Computed values

We ran HSE06 on r²SCAN geometries on a Ga atom (bonded to 4 O; 3.30 Å from the defect) at an O vacancy holding one H (charge +1; as H on metal; the missing O was bonded to 2 Ga and 1 Zn; nearest metals Ga at 1.7 Å, Zn at 2.0 Å, Ga at 2.5 Å, Ga at 2.8 Å and Ga at 3.2 Å) in amorphous gallium-zinc oxide (5:1 Ga:Zn) (remark: such values missed their lab check; a learned potential made the glass) and found that its quadrupole interaction constant C_Q of the ⁷¹Ga nucleus is -7.3 MHz.
We ran HSE06 on r²SCAN geometries on a Ga atom (bonded to 4 O; 3.39 Å from the defect) at interstitial H (charge -1; as a hydroxyl; nearest metals Ga at 2.5 Å, Ga at 2.6 Å, Ga at 2.8 Å, Ga at 3.0 Å and Ga at 3.2 Å) in amorphous indium-gallium oxide (1:5 In:Ga) (remark: such values missed their lab check; a learned potential made the glass; metals trap two of the electrons, and in HSE06 such forms are almost never as stable as charge +1; includes a lasting rearrangement of the glass) and found that its quadrupole interaction constant C_Q of the ⁷¹Ga nucleus is -16.0 MHz.
We ran HSE06 on r²SCAN geometries on a Ga atom (bonded to 4 O; 3.26 Å from the defect) at an O vacancy holding one H (charge +1; as H on metal; the missing O was bonded to 1 In, 1 Ga and 2 Zn; nearest metals Zn at 1.9 Å, Zn at 1.9 Å, In at 2.2 Å, Ga at 2.5 Å and Ga at 3.6 Å) in a-InGaZnO (In:Ga:Zn = 1:4:1) (remark: such values missed their lab check; a learned potential made the glass) and found that its quadrupole interaction constant C_Q of the ⁷¹Ga nucleus is -5.8 MHz.
We ran LAK on r²SCAN geometries on a Ga atom (bonded to 4 O; 3.81 Å from the defect) at an O vacancy holding one H (charge -1; as H on metal; the missing O was bonded to 1 In and 3 Ga; nearest metals Ga at 1.4 Å, Ga at 2.0 Å, Ga at 2.3 Å, In at 3.1 Å and Ga at 3.3 Å) in amorphous indium-gallium oxide (1:2 In:Ga) (remark: such values missed their lab check; a learned potential made the glass; metals trap two of the electrons, and in HSE06 such forms are almost never as stable as charge +1) and found that its quadrupole interaction constant C_Q of the ⁷¹Ga nucleus is 16.8 MHz.
We ran r2SCAN on a Ga atom (bonded to 5 O at 1.83 to 2.25 Å) in amorphous Ga2O3 (defect-free, quenched sample 5) (remark: such values missed their lab check; a learned potential made the glass) and found that its quadrupole interaction constant C_Q of the ⁷¹Ga nucleus is -19.6 MHz and its EFG asymmetry parameter η is 0.25.
When a Ga atom (bonded to 4 O at 1.82 to 1.87 Å) (the higher in coupling of 2 such) in amorphous In-Ga-Zn oxide (In:Ga:Zn = 2:3:1) (defect-free, quenched sample 5) is calculated with r2SCAN (remark: such values missed their lab check; a learned potential made the glass), the quadrupole interaction constant C_Q of the ⁷¹Ga nucleus is 7.4 MHz and the EFG asymmetry parameter η is 0.45.
When a Ga atom (bonded to 4 O; 3.82 Å from the defect) at an O vacancy (charge 0; the missing O was bonded to 2 Ga and 1 Zn; nearest metals Zn at 1.3 Å, Ga at 1.6 Å, Ga at 2.8 Å, Ga at 3.2 Å and Ga at 3.5 Å) in amorphous gallium-zinc oxide (2:1 Ga:Zn) is calculated with r2SCAN (remark: such values missed their lab check; a learned potential made the glass; includes a lasting rearrangement of the glass), the quadrupole interaction constant C_Q of the ⁷¹Ga nucleus is -12.7 MHz and the EFG asymmetry parameter η is 0.74.